DFT results

compound  case  functional  remark  result
the aqueous conversion of [RuO3(OH)2]²⁻ (trigonal bipyramidal, triplet) to [RuO3(OH)2]²⁻ (trigonal bipyramidal, singlet)  -  PBE0-D3(BJ)/SMD//B3LYP-D4 with no outer waters  not checked against measurements  standard free energy change ΔG° at 25 °C 65.5 kJ/mol
a-Al2O3 with a surface OH coverage of 7.2 per nm²  full inhibitor layer of N,N-dimethylaniline (bound by PhNMe2 → PhNMe2*), inhibitor coverage 0.9 nm⁻² (molecules), 1.11 nm² cell  transition-state theory on r²SCAN+rVV10  this method missed its lab check on layers' densities and losses; another form might fill its gaps; one patch of a glass that a learned potential made; the slab has a lower form; this layer may not form  common logarithm of k_des in s⁻¹ for the molecularly adsorbed species leaving intact at 150 °C 4.3; common logarithm of k_des in s⁻¹ for the molecularly adsorbed species leaving intact at 250 °C 7.2; common logarithm of k_des in s⁻¹ for the molecularly adsorbed species leaving intact at 350 °C 9.1; common logarithm of k_des in s⁻¹ for the molecularly adsorbed species leaving intact at 450 °C 10.5
breaking of the Si-O bond in a cluster model of SiO2, Si(OSiH3)(OH)2-OSiH3, on reaction with H2SO4 in the aqueous phase  extra explicit H2O: 3, etchant: 1 mol/L, preassociated, mechanism: associative, path: alternative to lowest found  ωB97M-V/SMD//B3LYP-D4  this method missed its lab check  largest free energy barrier at 25 °C measured from the reactants or any preceding minimum 88.5 kJ/mol
amorphous In-Zn-O with In:Zn = 1:2  O atom (bonded to 1 In and 3 Zn; 3.59 Å from the defect) at an O vacancy holding two H (charge +2; as one H on metal and a hydroxyl; the missing O was bonded to 2 In and 2 Zn; nearest metals Zn at 2.0 Å, In at 2.1 Å, In at 2.6 Å, Zn at 3.0 Å and Zn at 3.0 Å)  DFT (r2SCAN)  such values missed their lab check; a learned potential made the glass  ¹⁷O quadrupole coupling constant (C_Q) 1.96 MHz; quadrupolar asymmetry parameter η_Q 0.77